DFT results

## amorphous InGaZnO_x (In/Ga/Zn molar ratio 1/1/2), hydroxyl's O at interstitial H (charge +1)
LAK with a full core hole on r²SCAN geometries results
remark: such values missed their lab check; a learned potential made the glass; some sites include a lasting rearrangement of the glass
shift of the onset of the O K-edge absorption (relative to the same atom without the defect, mean over the 4 sites where it's bonded to 1 Ga and 1 Zn): 1.94 eV
shift of the onset of the O K-edge absorption (relative to the same atom without the defect, mean over the 7 sites where it's bonded to 2 In and 1 Zn): 1.90 eV
shift of the onset of the O K-edge absorption (relative to the same atom without the defect, mean over the 3 sites where it's bonded to 1 In and 1 Ga): 2.07 eV
shift of the onset of the O K-edge absorption (relative to the same atom without the defect, mean over the 3 sites where it's bonded to 1 In, 1 Ga and 1 Zn): 2.17 eV
shift of the onset of the O K-edge absorption (relative to the same atom without the defect, mean over the 9 sites where it's bonded to 1 In and 2 Zn): 2.01 eV
shift of the onset of the O K-edge absorption (relative to the same atom without the defect, mean over the 3 sites where it's bonded to 3 Zn): 1.53 eV